First-principles data

Q: What does r2SCAN, averaged at 300 K, over all directions give for Mg5SeS4 (R-3m)?
A: The mean hole effective mass mh* is 1.12 mₑ.